With DFT (r2SCAN), we obtain for intermetallic Ag₂ZnGa₅ (#12) a hyperbolic spectral bandwidth Δ(ħω) of 0.00 eV and a ⟨ε_2^inter⟩ (800–2500 nm) of 62.